Computed values

r2SCAN ΔSCF on r2SCAN+rVV10 geometries predicts that a surface Mo atom (bonded to 2 H, O and 10 Mo, and to B of the adsorbate; 1.1 Å below the adsorbate-free surface's top heavy atom) beside reacted B2H6 (split into B2H5 (on Mo and O) and H (on Mo)) on Mo(110), with half a layer of O in threefold hollows (2×1) (coverage 0.89 per nm²) (remark: its lab check passed, but had no case like this; other products may be lower) has a Mo 3d5/2 binding energy (referenced to the Fermi level, calibrated to one measured line) of 228.00 eV, a ΔE$_{B}$(Mo 3d5/2) relative to the substrate line of 0.11 eV, a Mo 3d5/2 XPS shift due to initial-state effects, measured from the substrate's own peak of 0.24 eV and a core-hole screening contribution to the Mo 3d5/2 BE shift relative to the substrate signal of -0.13 eV.